First-principles data

With HSE06 ΔSCF on r²SCAN+rVV10 geometries, we obtain for a C atom (in C6H19AlN3; bonded to 3 H and N; C-N 1.44 Å; one of 4 alike) of reacted Al(NMe2)3 (turned into C6H19AlN3 (with H from the slab, on O)) on silanol-terminated SiO2 (α-cristobalite, (101) face) with 4.9 single ≡Si–OH sites per nm² (coverage 0.61 per nm²) (remark: its lab check passed, but had no case like this; other products may be lower) a C 1s core-electron binding energy (CEBE) from the adsorbate-free substrate's vacuum level on a scale anchored to one measured line of 291.21 eV. With HSE06 on r²SCAN geometries, we obtain for an In atom (bonded to 6 O; 3.87 Å from the defect) at an O vacancy (charge 0; the missing O was bonded to 1 In, 1 Ga and 2 Zn; nearest metals In at 1.5 Å, Ga at 1.8 Å, Zn at 2.2 Å, Zn at 2.7 Å and Ga at 3.5 Å) in amorphous InGaZnO4 (cooled at 3 K/ps) (remark: such values missed their lab check, which had only other elements; a learned potential made the glass; includes a lasting rearrangement of the glass) a ¹¹⁵In NQCC (C_Q) of -144 MHz.